{"compound": "Ag2 As1 Cu4 P1 S8", "space_group": "Pm, #6", "method": "HSE06 hybrid DFT", "ρ [g cm⁻³]": 4.474, "average distance from each atom to its closest neighbor [angstrom]": 2.221, "unit-cell edge length a [angstrom]": 6.248, "b-axis lattice constant [angstrom]": 7.744, "lattice parameter c [angstrom]": 6.384, "β (conventional cell) [deg]": 90.02}
{"compound": "KCd2Zn2As3", "space_group": "R-3m", "method": "HSE06 hybrid DFT", "computed largest energy gap near the Fermi level [eV]": 0.525, "computed ε(lowest unoccupied) − ε(highest occupied) [eV]": 0.525}